rVV10 gives trigonal Sn2PtS6 [P-3m1, no. 164] a lowest zone-center optical phonon frequency (negative if imaginary) of 25.75 cm-1.
DFT (r2SCAN) predicts that monoclinic Ag3Co3Se5S [Cm, no. 8] (remark: doubtful: the cell and its end members may not have kept one structure) has a mixing enthalpy with respect to R-3m AgCoS2 and R-3m AgCoSe2 of 6.064 meV per atom.